When a near-interface Si dangling bond with three N back-bonds at Si3N4 on both polar faces of Al0.25Ga0.75N (5.1 Å into the amorphous Si3N4 from interface 2, the N face, (000-1), of Al0.25Ga0.75N against Si3N4, total charge 0, reaction: Si• + HF → Si-F + H) is calculated with LC-ωPBE (remark: one path at one site in one model; a higher saddle may be missing; more than one step, with one saddle converged; not checked against measurements), the energy at the top of the minimum-energy path relative to the unreacted neutral dangling bond and isolated HF is 0.36 eV.